First-principles data

According to GGA-PBEsol, the barium strontium iodide Ba2SrI6 (space group P-62m) (+1.6% uniaxial strain parallel to [11-20]) has a strain energy per atom of 0.773 meV atom⁻¹ and a uniaxial stress (tension positive) of 0.404 GPa.